Calculated properties

scalar-relativistic PBE0 run on isolated neutral Zn–Ge atom pair, lowest-energy state found, with respect to the isolated atoms (remark: not checked against measurements) finished: interaction energy ΔE_int at 0.6 Å = 835.4 eV, interaction energy ΔE_int at 0.7 Å = 483.7 eV, interaction energy ΔE_int at 0.8 Å = 290.9 eV, interaction energy ΔE_int at 0.9 Å = 171.5 eV, interaction energy ΔE_int at 1 Å = 102.2 eV, interaction energy ΔE_int at 1.1 Å = 62.86 eV
RPBE//rev-vdW-DF2 run on step in which adsorbed CH3CHC(O)CHC and adsorbed O react to give adsorbed CH2CHC(O)CHC and adsorbed OH on Ru(0001) (remark: not checked against measurements) finished: reaction energy at infinite separation of the adsorbed species = 0.42 eV
DFT-HSE06 run on an adatom of N on free-standing monolayer phosphorene (remark: the same atoms are lower as another defect; such sites, shapes and spins missed their lab check) finished: height of nitrogen above the surface atomic plane of the 2D layer (charge state 0) = 0.67 Å, net atomic charge of N from Bader analysis, charge state 0 = -1.98 e, N_↑ − N_↓ (q = -1) = 0.0 μ_B, d(N–P) to the nearest neighbour at q = -1 = 1.60 Å, height of nitrogen above the surface atomic plane of the 2D layer (charge state -1) = 0.88 Å, net atomic charge of N from Bader analysis, charge state -1 = -2.08 e
HSE06 on r2SCAN geometries run on amorphous InGaZnO4 of low density (5.53 g/cm³), O atom (bonded to 1 In and 2 Ga; 3.92 Å from the defect) at interstitial H (charge -1; as a hydroxyl; nearest metals Zn at 2.4 Å, Zn at 2.4 Å, Ga at 2.5 Å, In at 2.9 Å and Ga at 2.9 Å) (remark: such values missed their lab check; a learned potential made the glass; metals trap two of the electrons, and in HSE06 such forms are almost never as stable as charge +1; includes a lasting rearrangement of the glass) finished: ¹⁷O quadrupolar coupling constant C_Q = 4.65 MHz
B2GP-PLYP-D3(BJ)//ωB97X-D3(BJ) run on gas-phase dissociative ionization e⁻ + InMe(OH)2 → InMe(OH) + OH⁺ + 2 e⁻ (remark: not checked against measurements) finished: 0 K thermochemical limit for the reaction = 16.64 eV
transition-state theory on HSE06-D3(BJ)//r2SCAN+rVV10 run on amorphous Al2O3 with 7.2 OH per nm², MoO2Cl2 adsorbed on a full inhibitor layer of 2,2,6,6-tetramethyl-3,5-heptanedione (enol) (bound by Hthd + OH* → C11H19O2* + H2O; 1.8 per nm²), less one molecule per cell,, 1.11 nm² cell, gas at 10 Pa (remark: not checked against measurements; one patch of a glass that a learned potential made; the slab has a lower form; with estimated vibrations) finished: log10 of the fractional coverage of physisorbed or chemisorbed intact molecules in equilibrium with the gas at 400 °C, not counting reactions = -0.4
optB88-vdW//rev-vdW-DF2 run on CH3CH(CH3)OH surface species on an Al3Ti(110) slab with aluminum termination (remark: the same calculation in rev-vdW-DF2 missed its lab check) finished: surface binding energy of the adsorbate, E_b (negative if bound) = -0.89 eV, ΔE_form with CH4, H2O and H2 gases as the energy reference = 1.23 eV
LAK on r2SCAN geometries run on amorphous indium gallium zinc oxide with an atomic ratio of In:Ga:Zn = 1:1:2, O atom (bonded to 2 In and 2 Zn; 3.21 Å from the defect) at an O vacancy holding two H (charge 0; as two H on metals; the missing O was bonded to 2 In and 2 Zn; nearest metals Zn at 1.8 Å, In at 2.2 Å, In at 2.4 Å, Zn at 3.0 Å and Ga at 3.4 Å) (remark: such values missed their lab check; a learned potential made the glass) finished: ¹⁷O quadrupolar coupling constant C_Q = -2.26 MHz
transition-state theory on PBEsol run on isolated Cu adatom on a pseudomorphic Ag monolayer on Pt(111) (remark: not checked against measurements; the added element's arrangement is assumed) finished: jump rate per path along the easiest diffusion direction at 25 °C = 6.9e+10 s⁻¹
ωB97X-D3(BJ) run on gaseous SiF3(hfac)⁺, doublet, rearranged, cation of: trifluoro(hexafluoroacetylacetonato)silane finished: zero-point vibrational energy = 2.085 eV
CCSD(T)//PBE0-D3(BJ) run on gas-phase reaction Pt(dmap)2 + H2O → Pt(OH)(dmap) + Hdmap, dmap: 1-dimethylamino-2-propoxo (remark: not checked against measurements; the saddle lies below the separated products; the barrier from the reactants' complex may be much higher) finished: enthalpy of activation at 298 K (one step, relative to separated reactants) = 101.8 kJ mol⁻¹
r2SCAN-D4//ωB97X-D3(BJ) run on gaseous MoMe⁻, quintet, anion of: methylmolybdenum finished: spin-state splitting E_el(septet) − E_el(quintet) = 0.16 eV